Q: What does revTPSS give for triclinic Ni4P2SbAsS4 in P1, No. 1 (remark: doubtful: it includes the strain energy of another functional's geometry)?
A: The mixing energy relative to Ni2PAsS2 and Ni2PSbS2 in the P21 structure is 6.232 meV per atom.